First-principles data

Sn4H6Cl10Ge4 (space group P-1) by MS0 (remark: doubtful: it includes the strain energy of another functional's geometry) => formation energy -0.4 eV per atom
CsMg2Be2As3 (space group Pmmm) by r2SCAN => formation energy -0.5 eV per atom
MnFe3Co3 (space group Fmm2, No. 42), -1.2% strain applied along the [010] axis by PBEsol => volume 11 Å³ per atom
Hf2CN4 (space group P-3m1, No. 164) by PBEsol => hole mass (harmonic mean over directions) 1.346 m_e, shear modulus (Hill average) 33.26 GPa, Young's modulus (Hill average) 94.04 GPa, elastic constant C11 239.2 GPa, elastic constant C12 168.7 GPa
Re3Fe7Ni2Pd2 (space group P4mm, No. 99) by SevenNet-0 (machine-learned potential) (remark: doubtful: it relaxed to a cell whose proportions differ from the given one's by over 8%) => bulk modulus 204 GPa
FePt6Pd (space group I4/mmm) by PBEsol => formation energy -0.1 eV per atom
YIn2Ga6 (space group P6/mmm, No. 191) by optB88-vdW => calculated band gap 0.0 eV
BaMnZnF6 (space group P312, No. 149) by LDA+U => largest spin moment on one atom 4.664 μB
Na2PtS2 (space group Immm, No. 71), +0.8% strain applied along the [010] axis by HSE06 => volume 20 Å³ per atom
Cs5CoSO2 (space group P4/mmm) by PBEsol => elastic constant C33 47.91 GPa, elastic constant C44 5.62 GPa, Poisson's ratio (Hill average) 0.338, longitudinal speed of sound in a polycrystal 2.780 km/s, transverse speed of sound in a polycrystal 1.375 km/s, elastic Debye temperature 141.6 K
YGa2 (space group I41/amd, No. 141) by r2SCAN => density 6.061 g/cm³, mean distance to the nearest neighbour 2.662 Å, lattice constant a 4.146 Å, lattice constant c 14.56 Å, mean distance from the Ga site to its 3 nearest neighbours 2.410 Å
CsAgZnSe2 (space group Cmme) by r2SCAN => density 5.235 g/cm³, mean distance to the nearest neighbour 2.735 Å, lattice constant a 6.179 Å, lattice constant b 14.24 Å, lattice constant c 6.690 Å, mean distance from the Ag site to its 2 nearest neighbours 2.486 Å
Ta5WRu4 (space group P4/mmm, No. 123) by HSE06 => density of states within about 0.2 eV of the Fermi level 0.727 states/eV per atom
W2TiS2Se2Te2 (space group P3m1, No. 156) by HLE17 => density of states within about 0.2 eV of the Fermi level 0.294 states/eV per atom, spin polarisation near the Fermi level 37.00 %, largest spin moment on one atom 1.275 μB
K4TaNb3N8 (space group P-4, No. 81) by HSE06 => calculated smallest direct gap 3.288 eV, median energy of the optical transitions 6.166 eV
VMo3S7Se (space group Cm, No. 8), -1% strain applied along the [001] axis by r2SCAN+D3(BJ) => volume 18 Å³ per atom
Fe7Ni2 (space group P-3m1, No. 164), biaxially strained by +2.4% in the (0001) plane by BEEF-vdW => density of states within about 0.2 eV of the Fermi level 1.055 states/eV per atom, spin polarisation near the Fermi level -71.48 %, largest spin moment on one atom 2.676 μB
Al5NPSb3 (space group Cm, No. 8) by r2SCAN => formation energy -0.4 eV per atom
TiTaNbN3 (space group P3m1) by r2SCAN => density of states within about 0.2 eV of the Fermi level 0.429 states/eV per atom
ZnSi5 (space group Cmmm, No. 65) by HSE06 => calculated band gap 0.0 eV
Au3CuInBi (space group P3m1, No. 156) by PET-OMat-S (machine-learned potential) (remark: doubtful: it relaxed to a cell whose proportions differ from the given one's by over 8%) => lowest optical phonon at the zone centre (negative if imaginary) 33.81 cm⁻¹
Hf4ZrRh (space group P4/mmm, No. 123) by PET-OMAD-S (machine-learned potential) (remark: without LO-TO splitting) => highest zone-center phonon frequency 147 cm⁻¹
SrIr2O6 (space group P-31m, No. 162), +0.75% strain applied along the [0001] axis by HSE06 => net magnetic moment 0.4 μB per atom
BaWPO6 (space group P312, No. 149) by N12 => bulk modulus 117 GPa
UFe4Si4 (space group I4/m, No. 87) by PBEsol (remark: not the ground state) => net magnetic moment 0.2 μB per atom
K2TaNbO6 (space group P4/mmm, No. 123) by GW (G₀W₀@r2SCAN) => calculated smallest direct gap 3.177 eV
TiZr3Ni4 (space group Pmmm, No. 47) by PBEsol => formation energy -0.4 eV per atom
Y3GaSe4S2 (space group P1, No. 1), under biaxial strain of +3.6% in the (001) plane, other dimensions fixed by PET-OMat-S (machine-learned potential) => energy relative to the unstrained cell 23.56 meV/atom, mean in-plane stress, positive in tension 3.808 GPa
MnRh5Ga6 (space group Immm, No. 71) by PBEsol => density of states within about 0.4 eV of the Fermi level 0.424 states/eV per atom
TiAu2Zn (space group P4/mmm, No. 123) by r2SCAN-L => net magnetic moment 0.3 μB per atom
HfZr2N (space group Cmc21, No. 36), biaxially strained by -4.5% in the (010) plane by PBEsol => volume 16 Å³ per atom
Mo2Co4PtGeSi4 (space group I4mm, No. 107) by r2SCAN => calculated band gap 0.0 eV